Calculated properties

According to DFT-HSE06, S on N's site in beta-Si3N4 (P63/m) (on the N site with 3 Si neighbours at a mean 1.74 Å, net spin 1 μB at charge -2 and 0 μB at charge -3, in a metastable form at charge -2) (remark: it has rearranged away from the named sites; one charge is never the lowest (negative U)) has a generalized coordinate change ΔQ, charge states -2/-3 of 4.19 amu^½ Å and a maximum displacement of any atom between the q = -2 and q = -3 geometries of 0.57 Å. According to DD-r2SCAN, a Nb-on-Si substitution in 4H-silicon carbide (at the k site of Si, total magnetic moment 1 μ_B for q = 0 and 2 μ_B for q = -1) has a generalized coordinate change ΔQ, charge states 0/-1 of 1.29 amu^½ Å and a maximum displacement of any atom between the q = 0 and q = -1 geometries of 0.12 Å.